Calculated properties

Crystal & Space group & Case & Functional & Result & experiment \\
\hline
cubic BN & - & under uniaxial strain of +2.4% in the [001] direction & HSE06 & theoretical density 3.489 g/cm3; average nearest-neighbor distance ⟨d$_{NN}$⟩ 1.566 Å; shortest N–neighbor distance in the first coordination shell 1.566 Å; maximum distance from N to its first-shell neighbors 1.566 Å; avg. transverse strain ε$_T$ -0.398 % & unstrained BN (c-BN, diamond-like, F-43m): density 3.43 g/cm³ \\
Zn2CdTe3 & Cmc21 & - & r²SCAN & theoretical density 5.654 g/cm3; average nearest-neighbor distance ⟨d$_{NN}$⟩ 2.680 Å; a-axis length 13.25 Å; lattice parameter b 7.653 Å; c-axis lattice parameter 7.252 Å; average of the 4 shortest interatomic distances from the Zn site 2.652 Å & - \\
MgLa & P4/nmm & - & PBEsol & theoretical density 4.678 g/cm3; average nearest-neighbor distance ⟨d$_{NN}$⟩ 3.277 Å; a-axis length 3.542 Å; c-axis lattice parameter 9.237 Å; average of the 12 shortest interatomic distances from the Mg site 3.365 Å & - \\
Hg$_2$Cd$_4$Se$_2$TeS$_3$ & C2, #5 & - & HSE06 & theoretical density 6.030 g/cm3; average nearest-neighbor distance ⟨d$_{NN}$⟩ 2.600 Å; a-axis length 6.105 Å; lattice parameter b 18.21 Å; c-axis lattice parameter 6.105 Å; ∠(a, c) of the conventional cell 90.04 deg & - \\